Computed values

r²SCAN+rVV10 gives a shorted capacitor of wurtzite GaN (0001) between V-ended VN(111) electrodes (8 cation planes thick, rock-salt VN strained to fit the film, single domain) (remark: not checked against measurements; an interface reacted) an out-of-plane strain in the film's middle (relative to the bulk at the same in-plane lattice) of 0.1 %. r²SCAN+rVV10 gives a shorted capacitor of wurtzite ZnO (0001) between Zr(0001) electrodes (8 cation planes thick, hcp Zr strained to fit the film, single domain) (remark: not checked against measurements; an interface reacted) an out-of-plane strain in the film's middle (relative to the bulk at the same in-plane lattice) of -0.1 %. r²SCAN+rVV10 predicts that a short-circuited Ag(001)/PbTiO₃(001)/Ag(001) capacitor with a tetragonal P4mm film (film 16 cation planes thick, bottom/top terminal layers TiO₂/PbO, fcc Ag electrodes adopting the film's in-plane lattice parameter, abrupt, single-domain, polarization directed toward the upper interface) (remark: not checked against measurements; the electrode is strained by up to 5.0%) has an out-of-plane strain in the film's middle (relative to the bulk at the same in-plane lattice) of -1.8 %.